DFT results

Crystal & Symmetry & Functional & Remark & Average Zr-site bond length (6 nearest neighbors) [Å] \\
\hline
Zr6P3Se4S2 & C2/m, monoclinic & r²SCAN+D3(BJ) & - & 2.641 \\
Zr5CrN6 & C2/m & r²SCAN & not the ground state & 2.283 \\
Zr4SSe6Te & Cm & r²SCAN+D3(BJ) & - & 2.721 \\
ZrMoSe4 & Cm & r²SCAN+D3(BJ) & - & 2.671 \\
ZrVS3Se & Pm, monoclinic & r²SCAN+rVV10 & - & 2.578 \\
La2Zr2SiO9 & C2/m, monoclinic & r²SCAN & - & 2.088 \\
ordered ZrSSe0.5Te0.5 & Cm, monoclinic & r²SCAN+rVV10 & - & 2.685 \\
SnZrSe4 & C2/m & r²SCAN+rVV10 & - & 2.708 \\
ZrGe3O8 & C2/m, monoclinic & r²SCAN & - & 2.072 \\
ZrS2O8 & C2/m, monoclinic & r²SCAN+rVV10 & - & 2.124 \\
Zr4GeSSe9 & Cm & r²SCAN+D3(BJ) & - & 2.672 \\
Zr3PtS6Se2 & C2/m, monoclinic & r²SCAN+rVV10 & - & 2.604 \\